Simulation summary

SrMoFeP2 [I-4m2] by HSE06 -> single-crystal elastic constant C13 54.54 GPa, single-crystal elastic constant C33 109.7 GPa, single-crystal elastic constant C44 23.43 GPa, largest on-site spin moment 2.823 μB, Poisson's ratio from the Hill-averaged bulk and shear moduli 0.305, longitudinal sound velocity v_l (polycrystalline) 5.067 km/s
Hf2VSSe5 [P3m1] by r2SCAN+D3(BJ) -> average DOS within approximately ±0.2 eV of the Fermi level 0.255 states/eV per atom, near-E_F spin polarization 69.32 %, largest on-site spin moment 1.471 μB
Ni2MoS2Se4 [P3m1], in the V2MoS2Se4 lattice by r2SCAN+rVV10 -> reflectance at 589 nm 32.56 %, refractive index at a wavelength of 589 nm 2.905, absorption index k at 589 nm 1.407, refractive index at a wavelength of 193 nm 1.467, absorption index k at 193 nm 1.899
Sr2AsI [R-3m] by LDA -> electron effective mass m* 0.42 m_e
XeC2O4F2 [C2/m], external pressure of 0.5 GPa by r2SCAN+D3(BJ) (remark: doubtful) -> reciprocal of the direction-averaged inverse hole effective mass 4.320 m_e
MgLaAgGa2 [I-4m2], in the MgLaAgSi2 lattice by r2SCAN-L -> average DOS within approximately ±0.2 eV of the Fermi level 0.435 states/eV per atom
Rh4Ni3 [Cm], external pressure of 7.5 GPa by optPBE-vdW -> magnetic moment per atom 0.30 μB per atom
Co4PtPd4 [I4/mmm] by MACE-MPA-0 (machine-learned potential) -> bulk modulus 188 GPa
Ba4AsSe3 [Pm-3m] by r2SCAN -> atomic volume 36.8 Å^3/atom
Nb2SiSe2 [R-3m] by r2SCAN+D3(BJ) -> atomic volume 20.0 Å^3/atom
Cu3Sn [P63/mmc] by r2SCAN -> reflectance at 589 nm 60.70 %, refractive index at a wavelength of 589 nm 2.971, absorption index k at 589 nm 3.804, refractive index at a wavelength of 193 nm 1.274, absorption index k at 193 nm 2.067
In6AlGaAs8 [Amm2] by r2SCAN -> atomic volume 26.9 Å^3/atom
Pd4In2SnSb [Pm] by HSE06 -> calculated band gap 0.00 eV
Nb2TaC2 [C2/c] by PBEsol -> bulk modulus 251 GPa
Zr2Sn2PtSe10 [P3m1] by rev-vdW-DF2 -> formation energy -0.75 eV per atom
CmS2 [P21/m], -0.8% [001] uniaxial strain by PBEsol -> magnetic moment per atom 0.00 μB per atom